Calculated properties

crystal; symmetry; case; functional; remark; result
O-site N dopant in amorphous InGaZnO (In/Ga/Zn = 2/3/1); -; Fermi level at Ec, reference states 1/2 N2 and 1/2 O2, first shell of the O site before defect formation: Ga 1.86 Å, Zn 2.05 Å, In 2.10 Å, In 2.30 Å; DFT-r2SCAN; "a learned potential made the glass; not checked against measurements, and a related check on crystals missed; a single hole may be bound too weakly; one site in one model"; ΔEf (charge 0) 4.85 eV
amorphous 1:3:6 indium-gallium-zinc oxide; -; "O atom (bonded to 1 Ga and 3 Zn; 3.05 Å from the defect) at an O vacancy holding one H (charge +1; as H on metal; the missing O was bonded to 1 In and 2 Zn; nearest metals Zn at 1.9 Å, In at 2.1 Å, Zn at 2.4 Å, Zn at 3.0 Å and Zn at 3.0 Å)"; LAK on r²SCAN geometries; "such values missed their lab check; a learned potential made the glass"; electric quadrupole coupling constant C_Q of the O-17 nucleus -0.58 MHz
clean MgO(100) surface; -; "surface O atom (bonded to 5 Mg, and to C of the adsorbate; 0.3 Å above the adsorbate-free surface's top heavy atom) beside intact adsorbed HCOOH, 0.71 nm⁻² coverage"; r²SCAN on r²SCAN+rVV10 geometries; at best metastable, as a reacted form is lower; "Bader effective charge of oxygen in the ground state -1.40 e; Bader charge on O in the core-hole state, including the charge of the hole -0.81 e"
gas-phase reaction WCl2(OiPr)4 → WCl(OiPr)4 + Cl; -; -; ωB97M(2)//PBE0-D3(BJ); -; bond dissociation energy at 298 K (as an enthalpy) 334.7 kJ/mol
F + Hg system (two neutral atoms in free space); -; most stable electronic state found, E = 0 for the dissociated atoms; scalar-relativistic PBE0; not checked against measurements; "pair interaction energy at an interatomic distance of 1.2 Å 30.05 eV; pair interaction energy at an interatomic distance of 1.3 Å 17.36 eV; pair interaction energy at an interatomic distance of 1.4 Å 9.464 eV; pair interaction energy at an interatomic distance of 1.5 Å 4.626 eV; pair interaction energy at an interatomic distance of 1.6 Å 1.729 eV; pair interaction energy at an interatomic distance of 1.8 Å -0.865 eV"
substrate-free Hf0.5Zr0.5O2 film with a thickness of 4 cation layers, cut parallel to the (101) plane of the polar Pca21 crystal; -; c-axis polarization, plane-by-plane Hf/Zr alternation, 1 extra F⁻ on the + surface and as many F in place of O on the − surface per 37 Å² cell; r²SCAN+rVV10; "not checked against measurements; the k-mesh can miss a band edge"; "ionization potential E_vac − E_VBM at the positively polarized surface 7.01 eV; ionization energy (IE) at the face with negative polarization charge 7.94 eV; EA (positive polar face) 2.75 eV; Eea (negatively polarised face) 3.69 eV; calculated VBM–CBM gap (counting any surface states) 4.26 eV"
gaseous AlMe(OSiH3); -; name: methyl(siloxo)aluminium; B2GP-PLYP-D3(BJ)//ωB97X-D3(BJ); not checked against measurements; "vertical ionization energy 7.44 eV; adiabatic ionisation energy 6.49 eV; vertical EA 0.86 eV; adiabatic electron affinity Eea 1.16 eV; VDE (anion) 1.54 eV"
a-SiO2/a-InGaZnO4 interface with a nearby oxygen vacancy; -; z = 1.2 Å into amorphous InGaZnO4, with z = 0 at interface 2; TASK; "one site in one model; a metastable level in HSE06; the same calculation in HSE06 missed its lab check"; trap energy ET − EV for the +1/0 transition, with respect to the a-InGaZnO4 valence band 1.01 eV
amorphous Ga-Zn oxide (Ga:Zn = 1:1); -; "O vacancy (charge +1; the missing O was bonded to 1 Ga and 3 Zn; nearest metals Zn at 1.6 Å, Zn at 1.7 Å, Zn at 2.4 Å, Ga at 3.1 Å and Ga at 3.3 Å)"; LAK on r²SCAN geometries; "not checked against measurements; a learned potential made the glass; this form is never the stable one in HSE06"; "In, Ga and H hyperfine-induced ESR width (SD of the full spectrum about its centre) 2.1 mT; standard deviation of the complete electron paramagnetic resonance line shape from hyperfine coupling to all indium, gallium and hydrogen nuclei but the single largest contributor 1.5 mT; fractional spin participation ratio in a supercell of approximately 160 atoms 0.048"
the reaction CH3C(CH3)OH* → CH3C(CH3)O* + H* on Cu(111); -; -; optB88-vdW//rev-vdW-DF2; not checked against measurements; ΔE of reaction with adsorbates at infinite separation -0.54 eV
an extra Cd atom in hydrogenated amorphous silicon carbonitride (SiCN:H) with 39% H; -; charge +1, Fermi level at mid-gap, mean over cells' lowest sites; DD-PBE0 on r²SCAN geometries; "not checked against measurements; the glass is a bond-switching model; the glass settled further in some cells"; E_sol (ref. free Cd atom) 1.36 eV
reaction Mo(PhMe)2* + O* → Mo(cyclo[C(CH2)CHCHCHCHCH])(PhMe)* + OH* on Mo(110); -; -; r²SCAN+rVV10//rev-vdW-DF2; this method puts whole depositions too far uphill; ΔE of reaction with adsorbates at infinite separation -2.79 eV
the gas-phase reaction Ti(OMe)4 + H2O → Ti(OH)(OMe)3 + MeOH; -; -; ωB97M-V//PBE0-D3(BJ) in PySCF; "not checked against measurements; the saddle lies below the separated products; the barrier from the reactants' complex may be much higher"; Δ‡H (one step, 298 K, from separated reactants) 7.2 kJ/mol
CuAl2; I4/mcm; F migration by the interstitial mechanism; r²SCAN+rVV10 on rescaled r²SCAN geometries; not checked against measurements; "classical energy barrier to three-dimensional migration (no ZPE) 1.41 eV; energy barrier to diffusion in 3D with zero-point vibrational energy from r2SCAN 1.39 eV"
the gas-phase dissociation Ta(NEt)Br3 → TaBr3 + NEt; -; -; B2GP-PLYP-D3(BJ)//ωB97X-D3(BJ); "not checked against measurements; a ground state's spin is unsure"; bond cleavage energy at 0 K 6.69 eV
gas-phase dissociative ionization e⁻ + Te(vinyl)Cl → TeCl + C2H3⁺ + 2 e⁻; -; -; r²SCAN-D4//ωB97X-D3(BJ); not checked against measurements; thermochemical threshold at 0 K 11.21 eV
pre-reaction complex of the gas-phase insertion Si2H6 + SiH2 → Si3H8; -; total electron spin 0; ωB97X-D3(BJ); -; "entropy difference ΔS vs. free reactants (298 K, 1 bar) -129.5 J/(mol K); Hirshfeld fragment charge (first reactant) 0.10 e"
Ta(HBr)(NH) adsorbed on the nitrogen-terminated (10-11) face of epsilon-phase TaN; -; -; rev-vdW-DF2; -; "closest Ta(ads)–N(surf) contact 2.04 Å; minimum Ta(ads)-Ta(surf) bond distance 2.75 Å; closest N(ads)–Ta(surf) contact 2.15 Å; Ta-Br bond length of the adsorbed species 2.66 Å; Br-H bond length of the adsorbed species 1.53 Å; Ta-N bond length of the adsorbed species 2.02 Å"
bare W(110) slab; -; "reaction MoCl5 → MoCl4* + Cl* at a full inhibitor layer of acetic acid (bound by AcOH → C2H3O2* + ½ H2; 7.4 per nm²), less one molecule per cell,, 1.48 nm² periodic slab model"; r²SCAN+rVV10; the inhibitors move aside, over an unknown barrier; "Mo–Cl distance between the reacting atoms in the transition state 2.64 Å; Cl–W distance between the reacting atoms in the transition state 2.78 Å"
InGaZnO4 in the amorphous state; -; "H atom (neighbours Ga at 1.56 Å (which has 4 O); nearest O at 2.81 and 2.84 Å) at an O vacancy holding one H (charge -1; as H on metal; the missing O was bonded to 2 Ga and 1 Zn; nearest metals Ga at 1.9 Å, Zn at 2.5 Å, Ga at 2.9 Å, Ga at 3.1 Å and In at 3.6 Å)"; DFT-r2SCAN; "such values missed their lab check, which had only other elements; a learned potential made the glass; metals trap two of the electrons, and in HSE06 such forms are almost never as stable as charge +1; includes a lasting rearrangement of the glass"; "²H C_Q 0.075 MHz; η (EFG) 0.01"
alpha-quartz SiO2; -; Sn-vacancy pair (Sn_Si–v_O), charge +1, spin 1/2, about C1 symmetry, nucleus: O with 1 Si at 1.60 Å and 1 Sn at 1.93 Å, 1.93 Å from the atom with the most spin; r²SCAN on HSE06 geometries; this charge is never the stable one; "electric quadrupole interaction constant eQV_zz/h of O-17 -5.54 MHz; net unpaired spin inside the atomic Voronoi polyhedron 0.070 electrons"
the gas-phase abstraction GeCl4 + CH3 → GeCl3 + CH3Cl; -; -; transition-state theory with Eckart tunneling on PW6B95-D3(BJ)//ωB97X-D3(BJ); -; "log10 rate constant (cm3 molecule-1 s-1, 100 °C, high-P limit) -20.0; log10 rate constant (cm3 molecule-1 s-1, 200 °C, high-P limit) -18.4; log10 rate constant (cm3 molecule-1 s-1, 300 °C, high-P limit) -17.3; log10 rate constant (cm3 molecule-1 s-1, 400 °C, high-P limit) -16.6"
hydroxylated α-Al2O3(0001), with 15.3 bridging OH per nm²; -; band of the bend of OH bonded to two Al (one mode per cell) at the reacting site after the step O-MoF5* + H2O → O-MoF4(OH)* + HF (earlier: MoF6 binds at O-H and loses F as HF), 1.4 nm² cell; DFT-PBEsol; "not checked against measurements; the product may have lower forms; less sure, as it couples to atoms that were held"; infrared intensity I⊥ (per cell, field perpendicular to the surface plane) 4.5 km/mol
[ReO2F2(OH)(H2O)] species in an aqueous medium; -; six-coordinate, distorted octahedral, singlet spin state; ωB97M-V/SMD//B3LYP-D4 with no outer waters; -; "minimum rhenium–fluorine Wiberg bond index 0.47; highest Wiberg bond index (WBI) between Re and F 0.57; Re–oxo Wiberg bond index 1.72; Wiberg bond index (WBI) between Re and the hydroxo ligand 0.84; Wiberg bond index (WBI) of the Re–water bond 0.20"